Computed values

OH-terminated amorphous InGaZnO4 (6.9 OH nm⁻²), C atom (in CH3Ga; bonded to 3 H and Ga) of the adsorbed product of the step O-H* + O-GaMe2* → (O)2GaMe* + CH4 (earlier: GaMe3 binds at O-H and loses Me as CH4), adsorption density 0.86 nm⁻² by HSE06 ΔSCF on r2SCAN+rVV10 geometries (remark: not checked against measurements; one small patch, and a learned potential made the glass; the surface is metastable, as it has a lower form; the product may have lower forms) => chemical shift ΔEb of the C 1s core level relative to C with 3 H and one Ga as bonded neighbours in an isolated Ga(CH3)3 molecule -0.42 eV
H-terminated Si(100)-(2×1) (one H per dimer atom), C atom (in C7H10Ru; bonded to H, 2 C and Ru; one of 4 alike) of the adsorbed product of the step Si-H* + Ru(EtCp)(dmpd) → Si-Ru(EtCp)* + Hdmpd (dmpd = 2,4-dimethylpentadienyl), adsorption density 0.85 nm⁻² by HSE06 ΔSCF on r2SCAN+rVV10 geometries (remark: not checked against measurements; the product may have lower forms) => core-level C 1s binding-energy shift (relative to C bonded to H, 2 C and Ru in gaseous Ru(EtCp)(dmpd), 1.42, 1.43 and 2.20 Å from its heavy neighbours) -0.07 eV